DFT results

Crystal & Symmetry & System & Functional & Remark & Mean electron effective mass [electron masses] \\
\hline
MnGe$_4$Se$_5$ & I4 & - & DFT (r2SCAN) & doubtful & 0.16 \\
K3NbO2Se2 & Fmm2 & - & SCAN & - & 1.05 \\
Na$_4$SiCN$_4$ & C2/m & - & DFT (LDA) & - & 0.58 \\
Al2GeTe & I-42d & - & hybrid DFT (HSE06) & doubtful & 0.33 \\
Rb2HgGeSe4 & I-4 & - & DFT-PBEsol & - & 0.27 \\
aluminium thiophosphate & C2/m & 2D sheet, 2 layers & r2SCAN+D3(BJ) & - & 0.50 \\
Zr2Pt3Se10 & C2/m & - & r2SCAN+D3(BJ) & doubtful & 0.69 \\
Cu2MoSe4 & I-42m & sheet, 4 layers & optPBE-vdW & - & 0.90 \\
MnPdO4 & C2/m & - & DFT (r2SCAN) & not the ground state; doubtful & 0.96 \\
Sr2AsBr & I41/amd & - & GLLB-SC & - & 0.44 \\
Bi$_2$Ca$_4$AsPO$_{12}$ & Cm & - & r2SCAN+D4 & - & 0.89 \\
SrYAuSe3 & P21/m & - & DFT-PBEsol & doubtful: the gap is so narrow that the bands may be inverted & 0.18 \\
Mo$_2$W$_3$S$_7$Se$_3$ & Cm & 2D sheet, 1 layer & HSE06+D3(BJ) & - & 0.36 \\
In2AlGaO6 & Cm & - & rev-vdW-DF2 & - & 0.25 \\
Hf$_5$S$_7$Se$_3$ & Cm & 2D sheet, 1 layer & HSE06+D3(BJ) & doubtful & 0.41 \\
Al2TeSe4 & I4/m & - & MGGAC & - & 0.74 \\
Cd2Al8Sb2AsP5Se2 & Pm & - & EV93 & doubtful & 0.44 \\
Sn$_4$ZrS$_{10}$ & C2/m & 2D sheet, 2 layers & HISS & doubtful & 0.98 \\
CdZn$_3$Mg$_4$Te$_8$ & C2 & - & SCAN+rVV10 & - & 0.15 \\
Pb4CdS5 & I4/m & - & r2SCAN+rVV10 & - & 0.22 \\
HfZnN$_2$ & R$\bar{3}$m & - & vdW-DF3-opt1 & doubtful & 0.49 \\
Ba3Sr3Ta2N6 & Pm & - & SG4 & - & 0.80 \\
NiRuTi$_2$Sb$_2$ & I$\bar{4}$2d & - & TASK & - & 0.98 \\
strontium fluorotitanate & R$\bar{3}$m & - & DFT (r2SCAN) & - & 5.05 \\
RbNaLiAsCl6 & R3 & - & LAK & - & 1.35 \\
NaKCs$_4$As$_2$ & P$\bar{6}$m2 & - & DFT (r2SCAN) & - & 0.18 \\
In$_2$AlSe$_3$ & P1 & 2D sheet, 1 layer & rev-vdW-DF2 & - & 0.20 \\
calcium aluminum silicon nitride & P2$_1$ & - & DFT (LDA) & - & 1.11 \\
Bi$_2$LiK$_2$Rb$_3$ & R$\bar{3}$m & - & mBEEF & - & 0.13 \\
berndtite (stannic sulfide) & P$\bar{3}$m1 & - & r2SCAN+D3(BJ) & - & 0.43 \\
YPSe4 & P-1 & sheet, 1 layer & r2SCAN+D3(BJ)-ATM & - & 0.87 \\
BiSbTe$_3$ & Pmn2$_1$ & - & DFT (LDA) & doubtful & 0.21 \\